{"compound": "alpha-quartz SiO2", "space_group": "P3221", "system": "S on O's site next to interstitial H, charge +1, C1 symmetry, local vibrational mode: the 2nd highest of 2, a bend or wag of H across its bond to S, in a phonon gap", "method": "PBEsol at r²SCAN's lattice", "remark": "its lab check passed, but had no case like this; may lie within the host's longitudinal optical band", "ν_harm [cm-1]": 867}
{"compound": "H-terminated Si(110) (apart from the reaction site)", "system": "band of the antisymmetric deformation of SiH3 bonded to Ge (4 modes per cell) at the reacting site after the step Si2H6(g) → SiH3* + SiH3* (at two bonded surface atoms (bare Ge and bare Ge)), in-plane cell area of 1.3 nm²", "method": "r²SCAN+rVV10", "remark": "the product may have lower forms", "intensity-weighted band center in the harmonic approximation [cm-1]": 935, "harmonic frequency with H replaced by D [cm-1]": 670}